Simulation summary

| Crystal | Symmetry | System | Method | Remark | Result |
|---|---|---|---|---|---|
| alpha-quartz SiO2 | P3221 | C on O's site next to Mg on Si's site, charge -1, spin 1/2, about C1 symmetry, nucleus: O with 2 Si at 1.60 to 1.65 Å, 2.83 Å from the atom with the most spin | PBEsol on HSE06 geometries | - | isotropic ¹⁷O hyperfine coupling a -6.98 MHz; axial ¹⁷O hyperfine coupling b (A∥ = a + 2b) -1.46 MHz; quadrupole coupling eQVzz/h of ¹⁷O -5.66 MHz; net spin on the atom (in its Voronoi cell) 0.011 electrons |
| NiSi (nickel silicide) | No. 62 | Cl_i diffusion, at rest Cl takes a site of Si and pushes that atom out, at the highest saddle for diffusion along [100], Cl next to 2 Ni and 2 Si, host Si displaced off the lattice sites | DFT (r2SCAN) | - | vibrational energy ħω of Cl in the fixed host (lowest of three modes) 30 meV; vibrational energy ħω of Cl in the fixed host (middle of three modes) 43 meV; vibrational energy ħω of Cl in the fixed host (highest of three modes) 53 meV |
| non-polar orthorhombic (Pbcn) HfO2 with N on 6.25% of the anion sites and compensating vacancies on 3.12% of the O sites | - | stress-free, Hf32O58N4 cell | HSE06 on r2SCAN+rVV10 geometries | not checked against measurements | highest filled level relative to the polar Pca21 phase's (aligned at the anions) -0.15 eV; lowest empty level relative to the polar Pca21 phase's (aligned at the anions) -0.56 eV |
| the gas-phase reaction WOF4 → WOF3 + F | - | - | a collision-limit estimate on PBE0-D3(BJ) with Lindemann falloff | not checked against measurements | log10 of an upper bound on the rate constant in s⁻¹ (300 °C, in 100 Pa of N2) -29.4 |